Computed values

compound & space group & system & method & remark & result \\
\hline
Sc$_4$PbTe$_3$ (scandium lead telluride) & No. 221 & - & MACE-MPA-0 (machine-learned potential) & without LO-TO splitting & highest Γ-point phonon frequency 188 1/cm \\
LiBi4Sb3O14 & C2/c & - & r2SCAN & - & static dielectric constant κ 30.2 \\
ZnGaSbS & R3m & - & HSE06 & - & volume per atom 24.7 Å^3/atom \\
N$_2$PbSiSn$_4$ & No. 10 & - & PBEsol & - & formation enthalpy 0.36 eV/atom \\
Mn4N & Pm-3m & -1.5% biaxial strain in the (110) plane & LDA & - & theoretical bandgap energy 0.00 eV \\
SrPb$_5$Te$_6$ (strontium lead telluride) & No. 12 & +3% (001) biaxial strain & GLLB-SC & - & theoretical bandgap energy 1.69 eV \\
B$_2$PbSe$_4$ & No. 97 & - & r2SCAN & - & hole effective mass (harmonic mean over directions) 0.453 m0 \\
Sc$_4$IrCoFe$_2$ intermetallic & No. 166 & - & MACE-MPA-0 (machine-learned potential) & - & softest optical mode frequency at q = 0 (negative if unstable) 105.7 1/cm \\
Mo$_5$Ru intermetallic & No. 12 & - & HSE06 & - & theoretical bandgap energy 0.00 eV \\
AuS & P63/mmc & - & rev-vdW-DF2 & - & formation enthalpy 0.21 eV/atom \\
Co4Pd5 & I4/mmm & - & SOGGA & - & N(E) within ~0.2 eV of E$_F$ 0.868 states/eV per atom; spin polarisation of the electronic states near the Fermi level -52.83 %; largest on-site spin moment 1.889 Bohr magnetons \\
Cd$_3$SSe$_2$ & No. 6 & - & DD-r²SCANH & - & theoretical bandgap energy 1.81 eV \\